First-principles data

When the (11-20) surface of Ru3PtAl4 in R-3m (10.5 Å film) is calculated with mBEEF, the density of states N(E) averaged over approximately EF ± 0.2 eV is 0.390 states/eV per atom.
When a (101) film of Mg4GaSn (about 11 Å thick ({111} on the underlying cubic axes), with Cd for the outermost Mg) is calculated with HSE (remark: doubtful), the density of states N(E) averaged over approximately EF ± 0.2 eV is 0.377 states/eV per atom.
We ran GGA-PBEsol on the (11-20) surface of Mg5Zn in P-6m2 (6.3 Å film) and found that its density of states N(E) averaged over approximately EF ± 0.2 eV is 0.470 states/eV per atom.
When the (0001) surface of Mg4Rh2Ag3 in P-3m1 (8.4 Å film) is calculated with mBEEF, the density of states N(E) averaged over approximately EF ± 0.2 eV is 0.358 states/eV per atom.
When the (111) surface of Mg2Sc6N in Fm-3m (20.9 Å film) is calculated with HISS, the density of states N(E) averaged over approximately EF ± 0.2 eV is 0.591 states/eV per atom.
When the (110) surface of Hf3Fe2Cu in P4/mmm (10.9 Å film) is calculated with MVS, the density of states N(E) averaged over approximately EF ± 0.2 eV is 0.695 states/eV per atom.
We ran r²SCAN on a (11-20) slab of CaVGe₃ in P6₃/mmc (t_film = 9.2 Å) (remark: doubtful: the cells may be in different spin or electronic states, so their differences needn't come from the stated change) and found that its density of states N(E) averaged over approximately EF ± 0.2 eV is 0.404 states/eV per atom.
When the (10-10) surface of ScPdP in P-62m (22.6 Å film) is calculated with HISS, the density of states N(E) averaged over approximately EF ± 0.2 eV is 0.188 states/eV per atom.
We ran vdW-DF3-opt2 on a (10-10) slab of Y₃NiZn₂Al₃ in P-62m (t_film = 6.0 Å) and found that its density of states N(E) averaged over approximately EF ± 0.2 eV is 0.993 states/eV per atom.
When a (101) slab of Hf₄NiAl in P4/mcc (t_film = 4.1 Å) is calculated with r2SCAN+rVV10, the density of states N(E) averaged over approximately EF ± 0.2 eV is 0.857 states/eV per atom.
When BaPdInSn₂ in I4mm is calculated with HSE, the density of states N(E) averaged over approximately EF ± 0.2 eV is 0.314 states/eV per atom.
We ran r²SCAN on a (100)-oriented film of Sr₂Pd₂Ga (approximately 10 Å thick, indexed in the unit cell of the ordered structure) and found that its density of states N(E) averaged over approximately EF ± 0.2 eV is 0.486 states/eV per atom.